Simulation summary

the reaction TaNI* + H* → TaN* + HI* on N-terminated ε-TaN(10-11)
functional: harmonic transition-state theory on optB88-vdW//rev-vdW-DF2
remark: the same calculation in rev-vdW-DF2 missed its lab check on barriers; only an estimate, as no saddle converged
common logarithm of the rate constant of the forward reaction in s⁻¹ per site, at 200 °C and unit coverages: -16.6
common logarithm of the rate constant of the forward reaction in s⁻¹ per site, at 300 °C and unit coverages: -11.6
common logarithm of the rate constant of the forward reaction in s⁻¹ per site, at 400 °C and unit coverages: -8.0
log10 kb (s⁻¹ per site, unit coverages) at 300 °C: 8.7